Computed values

## MoReS4 in No. 12, free-standing 2D crystal, layer number N = 1
PET-MAD-S 1.6 (machine-learned potential) results
remark: doubtful: it includes the strain energy of another functional's geometry
formation energy: -0.7 eV/atom

## ordered CdSe0.5Te0.5 in No. 160
GGA-PBEsol results
remark: doubtful: it includes the strain energy of another functional's geometry
formation energy: -0.4 eV/atom

## ordered SnS1.5Te0.25Se0.25 in No. 160
GGA-PBEsol results
formation energy: -0.4 eV/atom

## BAl3Sb2As2 in No. 38
GGA-PBEsol results
formation energy: 0.0 eV/atom

## MgCdZnO3 in No. 11
BLYP results
remark: doubtful: it includes the strain energy of another functional's geometry
formation energy: -1.8 eV/atom

## ordered InTe0.5Se0.5 in No. 160, free-standing 2D crystal, layer number N = 1
DFT-LDA results
formation energy: -0.3 eV/atom

## LiIr in No. 187
RPBE results
remark: doubtful: it includes the strain energy of another functional's geometry
formation energy: -0.2 eV/atom

## Al3In2BN6 in No. 1
r²SCAN results
remark: doubtful: it includes the strain energy of another functional's geometry
formation energy: -0.9 eV/atom

## NaAlSSe in R3m
GGA-PBE results
remark: doubtful: it includes the strain energy of another functional's geometry
formation energy: -1.1 eV/atom

## Zr2TiSnS5Se3, free-standing 2D crystal
GGA-PBE results
remark: doubtful: it includes the strain energy of another functional's geometry
formation energy: -1.1 eV/atom

## In2Ga2PSb3 in C2
GGA-PBE results
formation energy: -0.2 eV/atom

## ordered Mg0.5Zn0.25Cd0.25SnO3 in No. 6
GGA-PBE results
formation energy: -1.7 eV/atom

## Al2SeS in P63mc, sheet, 1 layer
DFT-LDA results
formation energy: -0.8 eV/atom

## ordered In0.5Ga0.5BSb2 in No. 8
PET-MAD-S 1.6 (machine-learned potential) results
formation energy: 0.3 eV/atom

## TiPtSe2Te2 in No. 156, free-standing 2D crystal, layer number N = 1
rVV10+SOC results
remark: doubtful: it includes the strain energy of another functional's geometry
formation energy: -0.5 eV/atom

## TiSiGe in No. 22
vdW-DF-cx results
remark: doubtful: it includes the strain energy of another functional's geometry
formation energy: -0.5 eV/atom

## Nb6AsP5 in No. 44
SevenNet-l3i5 (machine-learned potential) results
formation energy: -0.9 eV/atom

## Ta2WN3 in No. 155
MACE-MPA-0 (machine-learned potential) results
formation energy: -0.8 eV/atom

## GeAs3 in No. 229
GGA-PBEsol results
formation energy: 0.1 eV/atom

## Rb2BiSbAl2O7 in No. 156
GGA-PBE results
formation energy: -2.1 eV/atom

## In2PAs in R3m
r²SCAN results
formation energy: -0.4 eV/atom

## Cd2Al3CrS8 in No. 166
WC results
remark: doubtful: it includes the strain energy of another functional's geometry
formation energy: -1.0 eV/atom

## ordered Ta0.25Nb0.75 in No. 225
MACE-MPA-0 (machine-learned potential) results
formation energy: 0.0 eV/atom

## YAgTi2O6 in Pmn21
MACE-MPA-0 (machine-learned potential) results
formation energy: -2.8 eV/atom

## ThCd2 in No. 191
PET-MAD-S 1.6 (machine-learned potential) results
formation energy: -0.3 eV/atom

## TiNiGe2 in Pmn21
MACE-MPA-0 (machine-learned potential) results
formation energy: -0.3 eV/atom

## TaSn3Se8 in No. 12, free-standing 2D crystal, layer number N = 1
r2SCAN+rVV10 results
remark: doubtful: it includes the strain energy of another functional's geometry
formation energy: -0.5 eV/atom

## VO2(R)
GGA-PBEsol results
remark: doubtful: it includes the strain energy of another functional's geometry
formation energy: -2.4 eV/atom
measured: formation enthalpy = -713 kJ/mol (tetragonal)

## Zr2TaC2N in No. 139
r²SCAN results
formation energy: -1.1 eV/atom

## ZnGeCl6 in No. 5
r2SCAN+rVV10 results
remark: doubtful: it includes the strain energy of another functional's geometry
formation energy: -1.1 eV/atom

## ordered Hg0.25Zn0.75Te0.25Se0.75 in No. 8
PET-MAD-S 1.6 (machine-learned potential) results
formation energy: -0.6 eV/atom

## ordered Hf0.5Zr0.5GeO4 in No. 82
GGA-PBE results
remark: doubtful: it includes the strain energy of another functional's geometry
formation energy: -2.6 eV/atom